an unsupported ultrathin film of rutile-phase TiO2 (P42/mnm) consisting of 6 cation planes parallel to (110) (2×1 cell, bare, doped with 2 In for Ti and 1 O vacancy per 38 Å² cell, dopants in the outermost cation layer) was studied in one-shot HSE06 on r2SCAN+rVV10 orbitals and geometries (remark: not checked against measurements), where its solution energy (taking up bixbyite In2O3 and giving off rutile TiO2) equals 0.871 eV per In.